1. Al4Te2SeS, As substituting for S in a sheet, 1 in 4: GGA-PBEsol (remark: doubtful) electron affinity 5.01 eV
2. monoclinic HfTi2TaSi8 (Pm), Ti-site vanadium (site 2 of 2), 1 of 4 replaced: r²SCAN lattice parameter along the a axis 7.110 Å, unit-cell edge length b 3.586 Å, unit-cell parameter c 7.152 Å, average of the 10 shortest interatomic distances from the doping site 2.659 Å, per-atom volume change ΔV/V_0 -0.922 %